Calculated properties

LDA (VWN) gives HfNbTa6Si8 (Amm2) (remark: doubtful: it includes the strain energy of another functional's geometry) an energy of mixing from NbTa3Si4 and HfTa3Si4 in the Pmm2 structure of 0.511 meV/atom.